Relaxed structures from a DFT study of the reaction H(g) + F* → HF(g) (abstraction by a radical) at a surface C atom on otherwise H-covered diamond(110)

They can include metastable forms and reference structures, such as a clean host or a free molecule. Learned potentials proposed many of the starting structures, and made any amorphous part.

A slab (C96FH47), relaxed in r2SCAN+rVV10 with the first 48 atoms held:
144
Lattice="10.0618 0 0 0 10.6722 0 0 0 17.5" pbc="T T F"
H 0 0.266 6
H 2.515 0.266 6
H 5.031 0.266 6
H 7.546 0.266 6
H 1.258 2.402 6
H 3.773 2.402 6
H 6.289 2.402 6
H 8.804 2.402 6
H 0 3.823 6
H 2.515 3.823 6
H 5.031 3.823 6
H 7.546 3.823 6
H 1.258 5.96 6
H 3.773 5.96 6
H 6.289 5.96 6
H 8.804 5.96 6
H 0 7.381 6
H 2.515 7.381 6
H 5.031 7.381 6
H 7.546 7.381 6
H 1.258 9.517 6
H 3.773 9.517 6
H 6.289 9.517 6
H 8.804 9.517 6
C 0 0.889 6.882
C 2.515 0.889 6.882
C 5.031 0.889 6.882
C 7.546 0.889 6.882
C 1.258 1.779 6.882
C 3.773 1.779 6.882
C 6.289 1.779 6.882
C 8.804 1.779 6.882
C 0 4.447 6.882
C 2.515 4.447 6.882
C 5.031 4.447 6.882
C 7.546 4.447 6.882
C 1.258 5.336 6.882
C 3.773 5.336 6.882
C 6.289 5.336 6.882
C 8.804 5.336 6.882
C 0 8.004 6.882
C 2.515 8.004 6.882
C 5.031 8.004 6.882
C 7.546 8.004 6.882
C 1.258 8.893 6.882
C 3.773 8.893 6.882
C 6.289 8.893 6.882
C 8.804 8.893 6.882
C 0 0 8.124
C 1.258 2.67 8.125
C 3.773 2.669 8.124
C 6.289 2.669 8.124
C 8.804 2.67 8.125
C 0 3.557 8.126
C 2.515 3.557 8.125
C 5.031 3.553 8.132
C 7.546 3.557 8.125
C 1.258 6.227 8.125
C 3.774 6.226 8.127
C 6.287 6.226 8.127
C 8.804 6.227 8.125
C 0 7.114 8.125
C 2.515 7.114 8.125
C 5.031 7.114 8.127
C 7.546 7.114 8.125
C 1.257 9.785 8.124
C 3.773 9.784 8.124
C 6.289 9.784 8.124
C 8.805 9.785 8.124
C 2.515 10.67 8.123
C 5.031 10.669 8.123
C 7.547 10.67 8.123
C 0 0.893 9.386
C 2.514 0.89 9.384
C 5.031 0.887 9.382
C 7.548 0.89 9.384
C 1.258 1.776 9.386
C 3.772 1.769 9.378
C 6.29 1.769 9.378
C 8.804 1.776 9.386
C 2.516 4.45 9.387
C 7.546 4.45 9.388
C 0 4.45 9.388
C 5.031 4.459 9.409
C 1.258 5.334 9.388
C 3.771 5.337 9.395
C 6.291 5.337 9.395
C 8.804 5.334 9.388
C 0 8.008 9.385
C 2.514 8.01 9.384
C 5.031 8.008 9.387
C 7.548 8.01 9.384
C 1.257 8.893 9.384
C 3.773 8.892 9.385
C 6.289 8.892 9.385
C 8.805 8.893 9.384
C 1.259 2.686 10.618
C 3.769 2.671 10.608
C 6.293 2.671 10.609
C 8.803 2.686 10.618
C 0 3.54 10.618
C 2.518 3.539 10.617
C 5.031 3.496 10.612
C 7.544 3.539 10.617
C 1.258 6.247 10.617
C 8.803 6.247 10.617
C 3.766 6.254 10.622
C 6.295 6.254 10.622
C 0 7.098 10.617
C 2.512 7.106 10.613
C 5.031 7.101 10.62
C 7.549 7.106 10.613
C 1.257 9.802 10.616
C 3.773 9.801 10.616
C 6.289 9.801 10.616
C 8.805 9.802 10.616
C 0 10.655 10.617
C 2.515 10.654 10.616
C 5.031 10.653 10.615
C 7.547 10.654 10.616
H 0 0.579 11.533
H 2.515 0.579 11.531
H 5.031 0.578 11.531
H 7.547 0.579 11.531
H 1.259 2.09 11.533
H 3.783 2.081 11.526
H 6.279 2.082 11.527
H 8.803 2.09 11.534
H 0 4.137 11.534
H 2.529 4.132 11.533
H 7.533 4.132 11.533
H 1.264 5.652 11.534
H 3.76 5.664 11.533
H 6.302 5.664 11.533
H 8.798 5.652 11.534
H 0 7.694 11.532
H 2.509 7.702 11.529
H 5.031 7.699 11.535
H 7.553 7.703 11.528
H 1.257 9.205 11.531
H 3.773 9.204 11.531
H 6.289 9.204 11.531
H 8.805 9.205 11.531
F 5.031 4.133 11.9

A slab (C96H47, net moment 1 μB), relaxed in r2SCAN+rVV10 with the first 48 atoms held:
143
Lattice="10.0618 0 0 0 10.6722 0 0 0 17.5" pbc="T T F"
H 0 0.266 6
H 2.515 0.266 6
H 5.031 0.266 6
H 7.546 0.266 6
H 1.258 2.402 6
H 3.773 2.402 6
H 6.289 2.402 6
H 8.804 2.402 6
H 0 3.823 6
H 2.515 3.823 6
H 5.031 3.823 6
H 7.546 3.823 6
H 1.258 5.96 6
H 3.773 5.96 6
H 6.289 5.96 6
H 8.804 5.96 6
H 0 7.381 6
H 2.515 7.381 6
H 5.031 7.381 6
H 7.546 7.381 6
H 1.258 9.517 6
H 3.773 9.517 6
H 6.289 9.517 6
H 8.804 9.517 6
C 0 0.889 6.882
C 2.515 0.889 6.882
C 5.031 0.889 6.882
C 7.546 0.889 6.882
C 1.258 1.779 6.882
C 3.773 1.779 6.882
C 6.289 1.779 6.882
C 8.804 1.779 6.882
C 0 4.447 6.882
C 2.515 4.447 6.882
C 5.031 4.447 6.882
C 7.546 4.447 6.882
C 1.258 5.336 6.882
C 3.773 5.336 6.882
C 6.289 5.336 6.882
C 8.804 5.336 6.882
C 0 8.004 6.882
C 2.515 8.004 6.882
C 5.031 8.004 6.882
C 7.546 8.004 6.882
C 1.258 8.893 6.882
C 3.773 8.893 6.882
C 6.289 8.893 6.882
C 8.804 8.893 6.882
C 1.258 2.669 8.125
C 3.773 2.67 8.126
C 6.289 2.67 8.126
C 8.804 2.669 8.125
C 0 3.556 8.125
C 2.515 3.556 8.125
C 5.031 3.554 8.115
C 7.547 3.556 8.125
C 1.258 6.227 8.125
C 3.773 6.227 8.124
C 6.289 6.227 8.124
C 8.804 6.227 8.125
C 0 7.114 8.126
C 2.515 7.114 8.126
C 5.031 7.114 8.125
C 7.546 7.114 8.126
C 1.258 9.783 8.127
C 3.773 9.784 8.127
C 6.289 9.784 8.126
C 8.804 9.783 8.127
C 0 10.671 8.127
C 2.516 10.671 8.126
C 5.031 10.671 8.126
C 7.546 10.671 8.126
C 0 0.892 9.388
C 2.515 0.893 9.389
C 5.031 0.894 9.39
C 7.547 0.893 9.389
C 1.258 1.777 9.388
C 3.772 1.775 9.387
C 6.29 1.775 9.387
C 8.804 1.776 9.388
C 0 4.449 9.386
C 2.515 4.451 9.385
C 5.031 4.456 9.383
C 7.546 4.451 9.385
C 1.257 5.334 9.386
C 3.772 5.335 9.381
C 6.289 5.335 9.381
C 8.804 5.334 9.386
C 0 8.007 9.388
C 2.517 8.004 9.39
C 5.031 8.005 9.388
C 7.545 8.004 9.39
C 1.259 8.889 9.389
C 3.774 8.889 9.389
C 6.288 8.889 9.388
C 8.803 8.889 9.389
C 5.031 3.508 10.534
C 1.259 2.687 10.618
C 3.781 2.71 10.633
C 6.281 2.71 10.634
C 8.803 2.687 10.618
C 0 3.539 10.618
C 2.513 3.548 10.621
C 7.549 3.548 10.621
C 1.257 6.242 10.619
C 3.777 6.233 10.617
C 6.284 6.234 10.617
C 8.805 6.242 10.619
C 0 7.096 10.618
C 2.519 7.089 10.623
C 5.031 7.09 10.617
C 7.543 7.089 10.623
C 1.258 9.801 10.62
C 3.774 9.801 10.619
C 6.288 9.801 10.619
C 8.804 9.801 10.62
C 0 10.654 10.619
C 2.516 10.655 10.619
C 5.031 10.654 10.62
C 7.546 10.655 10.619
H 0 0.579 11.535
H 2.518 0.581 11.534
H 5.031 0.579 11.535
H 7.544 0.581 11.534
H 1.26 2.091 11.534
H 3.798 2.112 11.548
H 6.264 2.112 11.548
H 8.802 2.091 11.534
H 0 4.136 11.533
H 2.504 4.149 11.532
H 7.558 4.149 11.532
H 1.253 5.644 11.533
H 3.805 5.609 11.517
H 6.257 5.609 11.517
H 8.809 5.644 11.533
H 0 7.693 11.534
H 2.52 7.685 11.539
H 5.031 7.684 11.535
H 7.541 7.685 11.539
H 1.259 9.204 11.535
H 3.774 9.204 11.535
H 6.288 9.204 11.535
H 8.803 9.204 11.535

A slab (C96FH47), relaxed in r2SCAN+rVV10 with the first 48 atoms held:
144
Lattice="10.0618 0 0 0 10.6722 0 0 0 20" pbc="T T F"
H 0 0.266 6
H 2.515 0.266 6
H 5.031 0.266 6
H 7.546 0.266 6
H 1.258 2.402 6
H 3.773 2.402 6
H 6.289 2.402 6
H 8.804 2.402 6
H 0 3.823 6
H 2.515 3.823 6
H 5.031 3.823 6
H 7.546 3.823 6
H 1.258 5.96 6
H 3.773 5.96 6
H 6.289 5.96 6
H 8.804 5.96 6
H 0 7.381 6
H 2.515 7.381 6
H 5.031 7.381 6
H 7.546 7.381 6
H 1.258 9.517 6
H 3.773 9.517 6
H 6.289 9.517 6
H 8.804 9.517 6
C 0 0.889 6.882
C 2.515 0.889 6.882
C 5.031 0.889 6.882
C 7.546 0.889 6.882
C 1.258 1.779 6.882
C 3.773 1.779 6.882
C 6.289 1.779 6.882
C 8.804 1.779 6.882
C 0 4.447 6.882
C 2.515 4.447 6.882
C 5.031 4.447 6.882
C 7.546 4.447 6.882
C 1.258 5.336 6.882
C 3.773 5.336 6.882
C 6.289 5.336 6.882
C 8.804 5.336 6.882
C 0 8.004 6.882
C 2.515 8.004 6.882
C 5.031 8.004 6.882
C 7.546 8.004 6.882
C 1.258 8.893 6.882
C 3.773 8.893 6.882
C 6.289 8.893 6.882
C 8.804 8.893 6.882
C 0 0 8.124
C 1.258 2.67 8.125
C 3.773 2.669 8.124
C 6.289 2.669 8.124
C 8.804 2.67 8.125
C 0 3.557 8.126
C 2.515 3.557 8.125
C 5.031 3.553 8.132
C 7.546 3.557 8.125
C 1.258 6.227 8.125
C 3.774 6.226 8.127
C 6.287 6.226 8.127
C 8.804 6.227 8.125
C 0 7.114 8.125
C 2.515 7.114 8.125
C 5.031 7.114 8.127
C 7.546 7.114 8.125
C 1.257 9.785 8.124
C 3.773 9.784 8.124
C 6.289 9.784 8.124
C 8.805 9.785 8.124
C 2.515 10.67 8.123
C 5.031 10.669 8.123
C 7.547 10.67 8.123
C 0 0.893 9.386
C 2.514 0.89 9.384
C 5.031 0.887 9.382
C 7.548 0.89 9.384
C 1.258 1.776 9.386
C 3.772 1.769 9.378
C 6.29 1.769 9.378
C 8.804 1.776 9.386
C 2.516 4.45 9.387
C 7.546 4.45 9.388
C 0 4.45 9.388
C 5.031 4.459 9.409
C 1.258 5.334 9.388
C 3.771 5.337 9.395
C 6.291 5.337 9.395
C 8.804 5.334 9.388
C 0 8.008 9.385
C 2.514 8.01 9.384
C 5.031 8.008 9.387
C 7.548 8.01 9.384
C 1.257 8.893 9.384
C 3.773 8.892 9.385
C 6.289 8.892 9.385
C 8.805 8.893 9.384
C 1.259 2.686 10.618
C 3.769 2.671 10.608
C 6.293 2.671 10.609
C 8.803 2.686 10.618
C 0 3.54 10.618
C 2.518 3.539 10.617
C 5.031 3.496 10.612
C 7.544 3.539 10.617
C 1.258 6.247 10.617
C 8.803 6.247 10.617
C 3.766 6.254 10.622
C 6.295 6.254 10.622
C 0 7.098 10.617
C 2.512 7.106 10.613
C 5.031 7.101 10.62
C 7.549 7.106 10.613
C 1.257 9.802 10.616
C 3.773 9.801 10.616
C 6.289 9.801 10.616
C 8.805 9.802 10.616
C 0 10.655 10.617
C 2.515 10.654 10.616
C 5.031 10.653 10.615
C 7.547 10.654 10.616
H 0 0.579 11.533
H 2.514 0.579 11.531
H 5.031 0.578 11.531
H 7.547 0.579 11.531
H 1.259 2.09 11.533
H 3.783 2.081 11.526
H 6.279 2.082 11.527
H 8.803 2.09 11.534
H 0 4.137 11.534
H 2.529 4.132 11.533
H 7.533 4.132 11.533
H 1.264 5.652 11.534
H 3.76 5.664 11.533
H 6.302 5.664 11.533
H 8.798 5.652 11.534
H 0 7.694 11.532
H 2.509 7.702 11.529
H 5.031 7.699 11.535
H 7.553 7.703 11.528
H 1.257 9.205 11.531
H 3.773 9.204 11.531
H 6.289 9.204 11.531
H 8.805 9.205 11.531
F 5.031 4.133 11.9
